Si(100)-(2×1) with 0.5 ML OH and 0.5 ML H, one of each on every dimer, OH on the same side of every dimer in the row, one impact of a neutral 25 eV Ar atom, incidence along the normal, b = 0.97 Å to H at height 2.0 Å above the top and b = 0.73 Å to O at height 1.5 Å above the top, aimed 0.1 Å from the highest Si atom, slab at 0 K, depths referenced to the host's highest atom, positive below, negative above by r2SCAN molecular dynamics (remark: the total energy wasn't well conserved; one trajectory, not a mean) → gain in potential energy (at 39.3 fs) 5.62 eV, gain in potential energy (at 53 fs) 9.66 eV, gain in potential energy (at 128.1 fs) 17.11 eV, gain in potential energy (at 209.5 fs) 14.40 eV, gain in potential energy (at 247.2 fs) 13.00 eV, gain in potential energy (at 313.6 fs) 13.33 eV
HF-modified (3.4 nm⁻²) reconstructed a-InGaZnO4 surface with OH, recoil ejection of ZnF from the surface, collective outward surface-normal recoil of 8.927 eV on ZnF with its co-shared ligands, 3 Zn-O and 1 F-Zn substrate bonds, Zn 1.29 Å below the highest atom, 1.16 nm² cell, 0 K, one trajectory by r2SCAN molecular dynamics (remark: may be off, as the trajectory didn't conserve energy well; a learned potential made the glass) → gain in potential energy (at 119.8 fs) 5.40 eV, gain in potential energy (at 154.3 fs) 6.09 eV, gain in potential energy (at 203.78 fs) 5.75 eV
bare p(2×2)-reconstructed Si0.5Ge0.5(100) surface with buckled dimers, one impact of a neutral 5 eV H atom, incident at 90° to the surface plane, undeflected path 0.80 and 1.81 Å from Ge atoms at the top and 1.5 Å below it, respectively, target temperature 0 K, depth increasing inward from the highest host atom by r2SCAN molecular dynamics (remark: one trajectory, not a mean) → gain in potential energy (at 80.1 fs) 0.17 eV
fluorinated anatase TiO2(101), with 5.2 terminal F and 5.2 bridging F per nm², recoil ejection of TiF from the surface, kick along the outward normal to the group TiF as a whole with ligands that it shared with its neighbours, which has 5 Ti-O and 1 F-Ti bonds to the surface and whose Ti lies 2.80 Å below the highest atom, 1.16 nm² cell at 0 K, one trajectory after a recoil of 24.8 eV by r2SCAN molecular dynamics → gain in potential energy (at 6.46 fs) 2.06 eV, gain in potential energy (at 13.24 fs) 4.60 eV, gain in potential energy (at 20.48 fs) 6.50 eV, gain in potential energy (at 27.1 fs) 8.60 eV, gain in potential energy (at 35.97 fs) 10.81 eV, gain in potential energy (at 46.32 fs) 11.29 eV
bare W(110) plus 14.2 F/nm², one impact of a neutral 25 eV Ar atom, impact along the surface normal, b = 1.68 Å relative to F 1.6 Å above the top and b = 1.37 Å relative to F 1.3 Å above the top, slab at 0 K, depths from the host's highest atom, sign negative above it by r2SCAN molecular dynamics (remark: one trajectory, not a mean) → gain in potential energy (at 158.2 fs) 12.78 eV, gain in potential energy (at 498 fs) 6.91 eV
Ge(100)-(2×1) surface with all dimers doubly occupied by Cl (one per dimer atom), recoil ejection of Ge from the surface, outward normal kick of 10.42 eV, Ge site with 4 Ge-Ge bonds to the surface, 3.28 Å down from the uppermost atom, 1.28 nm² surface cell at 0 K, one trajectory by r2SCAN molecular dynamics → gain in potential energy (at 283.16 fs) 8.21 eV
N/Mo(100) at a coverage of 10.1 atoms/nm², recoil ejection of N from the surface, single trajectory, topmost N bonded to 5 Mo atoms of the slab and given 7.976 eV of kinetic energy along the outward normal, 0.79 nm² supercell, T = 0 K by r2SCAN molecular dynamics → gain in potential energy (at 93.42 fs) 7.10 eV
α-cristobalite SiO2(101) bearing 4.9 single silanols per nm² plus 2.5 added HCl per nm², one impact of a neutral 50 eV Ar atom, incident along the normal, aimed at a point 0.1 Å from the highest Si atom, on a line that passes 1.16 Å from H 0.5 Å above the top and 0.81 Å from O 0.1 Å below the top, slab at 0 K, depths below the host's highest atom, negative above it by r2SCAN molecular dynamics (remark: one trajectory, not a mean) → gain in potential energy (at 0.8 fs) -0.01 eV, gain in potential energy (at 5 fs) 0.02 eV, gain in potential energy (at 9.2 fs) 0.25 eV, gain in potential energy (at 13.4 fs) 1.73 eV, gain in potential energy (at 17.6 fs) 8.01 eV, gain in potential energy (at 20.3 fs) 12.18 eV
fluorinated m-HfO2(-111) (18.3 F/nm²), one impact of a neutral 25 eV Ne atom, at normal incidence onto a 0 K slab, aimed 0.1 Å from the highest Hf, flight line 0.54 Å from F (1.8 Å above the top) and 0.10 Å from Hf (at the top), depth below the top host atom, heights above it negative by r2SCAN molecular dynamics (remark: one trajectory, not a mean) → gain in potential energy (at 184 fs) 9.46 eV
initially bare Al(111), then modified (added Br: 7.3 per nm²), recoil ejection of AlBr2 from the surface, kick along the outward normal to the group AlBr2 as a whole, which has 2 Al-Br bonds to the surface and whose Al lies 1.27 Å below the highest atom, 0.83 nm² cell at 0 K, one trajectory after a recoil of 3.434 eV by r2SCAN molecular dynamics → gain in potential energy (at 31.23 fs) 0.57 eV, gain in potential energy (at 62.4 fs) 1.18 eV, gain in potential energy (at 113.05 fs) 1.77 eV
rearranged form of bare β-Si3N4(0001), one impact of a neutral 25 eV Ar atom, incident along the normal, aimed at a point 0.1 Å from the middle of the widest gap between the top atoms, on a line that passes 0.24 Å from N 1.7 Å below the top and 1.54 Å from Si 1.9 Å below the top, slab at 0 K, depths below the host's highest atom, negative above it by r2SCAN molecular dynamics (remark: one trajectory, not a mean) → gain in potential energy (at 1.2 fs) -0.02 eV, gain in potential energy (at 7.1 fs) 0.29 eV, gain in potential energy (at 13.1 fs) 2.56 eV, gain in potential energy (at 20 fs) 9.50 eV, gain in potential energy (at 21.6 fs) 10.21 eV, gain in potential energy (at 34.4 fs) 16.42 eV
adsorbate-free TiN(100), one impact of a neutral 5 eV F atom, normal incidence, on a line 1.08 Å from N at the top and 1.12 Å from Ti 0.2 Å below the top, slab at 0 K, depth measured down from the highest host atom, negative above it by r2SCAN molecular dynamics (remark: the total energy wasn't well conserved; one trajectory, not a mean) → gain in potential energy (at 1 fs) -2.98 eV, gain in potential energy (at 7.9 fs) -3.68 eV, gain in potential energy (at 14.7 fs) -3.47 eV, gain in potential energy (at 23.2 fs) 1.96 eV, gain in potential energy (at 26.2 fs) 0.60 eV, gain in potential energy (at 39 fs) -0.58 eV
Ru(0001), with a quarter layer of O in hcp hollows (2×2), recoil ejection of O from the surface, kick 25° from the outward normal at a random open azimuth to the outermost O, which has 3 O-Ru bonds to the surface, 1.01 nm² cell at 0 K, single trajectory after a 7.612 eV recoil by r2SCAN molecular dynamics → gain in potential energy (at 6.8 fs) 1.59 eV, gain in potential energy (at 13.69 fs) 3.58 eV, gain in potential energy (at 25.16 fs) 4.86 eV, gain in potential energy (at 38.81 fs) 5.45 eV, gain in potential energy (at 59.79 fs) 5.77 eV
AlN(0001), with OH on three in four of the top Al atoms and H2O on the rest, recoil ejection of N from the surface, kick along the outward normal to the N atom, which has 4 N-Al bonds to the surface and lies 2.87 Å below the highest atom, 1.00 nm² cell at 0 K, one trajectory after a recoil of 16.32 eV by r2SCAN molecular dynamics → gain in potential energy (at 3.66 fs) 1.74 eV, gain in potential energy (at 7.65 fs) 4.81 eV, gain in potential energy (at 11.51 fs) 8.35 eV, gain in potential energy (at 17.58 fs) 10.64 eV, gain in potential energy (at 25.24 fs) 10.84 eV, gain in potential energy (at 33.28 fs) 11.67 eV
bromine-modified monoclinic ZrO2(-111) (formerly bare, O substituted by 2 Br, 5.3 per nm²), recoil ejection of ZrBr2 from the surface, one trajectory at 0 K in a 1.33 nm² cell, ZrBr2 recoiling as a unit along the outward normal with 12.04 eV, having 2 Zr-O and 2 Zr-Br bonds to the surface and its Zr 1.93 Å under the highest atom by r2SCAN molecular dynamics (remark: may be off, as the trajectory didn't conserve energy well) → gain in potential energy (at 167.42 fs) 6.22 eV, gain in potential energy (at 202.58 fs) 5.74 eV, gain in potential energy (at 245.78 fs) 6.29 eV, gain in potential energy (at 292.1 fs) 5.99 eV
Cl/Pt(111) at a coverage of 1.2 atoms/nm², recoil ejection of Cl from the surface, single trajectory, topmost Cl bonded to 3 Pt atoms of the slab and given 3.014 eV of kinetic energy along the outward normal, 0.80 nm² supercell, T = 0 K by r2SCAN molecular dynamics → gain in potential energy (at 14.49 fs) 0.58 eV, gain in potential energy (at 27.71 fs) 1.30 eV, gain in potential energy (at 47.81 fs) 1.99 eV, gain in potential energy (at 73.92 fs) 2.31 eV, gain in potential energy (at 105.18 fs) 2.48 eV
adsorbate-free MgO(100), one impact of a neutral 50 eV Ar atom, at normal incidence, trajectory 0.62 Å from an outermost O and 1.48 Å from an outermost Mg, 0 K substrate, depths referenced to the uppermost host atom, positive downward, negative above it by r2SCAN molecular dynamics (remark: one trajectory, not a mean) → gain in potential energy (at 24.6 fs) 19.12 eV, gain in potential energy (at 33.9 fs) 22.19 eV, gain in potential energy (at 88.4 fs) 32.02 eV, gain in potential energy (at 148.2 fs) 27.15 eV, gain in potential energy (at 192.1 fs) 26.66 eV, gain in potential energy (at 264.1 fs) 25.23 eV
adsorbate-free Cu(111), one impact of a neutral 25 eV Cl atom, incidence: normal, aim offset: 0.1 Å from the highest Cu, impact parameters: 0.10 Å (Cu, top) and 1.36 Å (Cu, 2.1 Å below top), slab: 0 K, depth origin: highest host atom (negative = above) by r2SCAN molecular dynamics (remark: one trajectory, not a mean) → gain in potential energy (at 504.9 fs) 6.29 eV
adsorbate-free In0.5Ga0.5As(110), recoil ejection of As from the surface, kick along the outward normal to As, 2 As-Ga and 1 As-In bonds to the surface, 0.18 Å below the highest atom, 1.46 nm² cell at 0 K, one trajectory at 7.593 eV recoil by r2SCAN molecular dynamics → gain in potential energy (at 13.38 fs) 0.83 eV, gain in potential energy (at 24.6 fs) 2.06 eV, gain in potential energy (at 40.1 fs) 3.48 eV, gain in potential energy (at 58.76 fs) 4.42 eV, gain in potential energy (at 80.89 fs) 4.91 eV, gain in potential energy (at 106.05 fs) 5.22 eV